With r²SCAN+rVV10, we obtain for a surface Ni atom (bonded to 5 Si, and to I of the adsorbate; 0.3 Å above the adsorbate-free surface's top heavy atom) beside intact adsorbed HI on clean (010)-oriented NiSi surface (Pnma convention, b shorter than a and c) (coverage = 0.89/nm2) (remark: the thin slab distorts; the surface is metastable, as it has a lower form; at best metastable, as a reacted form is lower) a length of the shortest nickel–silicon bond of 2.26 Å, a maximum bond distance r_max(Ni–Si) of 2.48 Å and a Ni–I bond length to the adsorbate of 2.63 Å.